Calculated properties

At the r²SCAN+rVV10 level, BaHfSeS₂ in P4/mmm shows an energy separation between the two highest valence bands of 0.01 eV.

According to DFT (r2SCAN), TbIr₂Ge₂ in P4/nmm has a cell volume per atom of 18 Å^3/atom.

According to DFT (r2SCAN), Ca₂IrSi in Amm2 has an unscreened plasma energy of the conduction electrons of 3.78 eV, a lowest bare plasma energy over all polarisations of 1.74 eV, a first (lowest) plasmon energy of 7.66 eV, a localized surface plasmon resonance quality factor −ε_1/ε_2 at 633 nm of 0.30, an α_s (opaque sample) of 48 % and a visible light transmission (VLT) through a 10 nm film of 34 %.

At the DFT (r2SCAN) level, Hf₄CuGa₃ in Pmm2 shows a density of states at the Fermi energy of 0.69 per eV per atom.